Computed values

Task: estimate the r2SCAN result for orthorhombic NbVW2 [Immm].
Answer: ε_1 at 633 nm -4.1 and optical dielectric constant (imaginary part, 633 nm) 25

Task: estimate the r2SCAN+rVV10 result for tetragonal In2BiSe [I4_1/amd].
Answer: ε_1 at 633 nm 5.6 and optical dielectric constant (imaginary part, 633 nm) 23

Task: estimate the r2SCAN result for monoclinic Sc6Ge2SbTe3 [C2/m].
Answer: ε_1 at 633 nm 5.2 and optical dielectric constant (imaginary part, 633 nm) 14

Task: estimate the r2SCAN result for LaPtAuCd2 [I4mm].
Answer: ε_1 at 633 nm -3.8 and optical dielectric constant (imaginary part, 633 nm) 9.8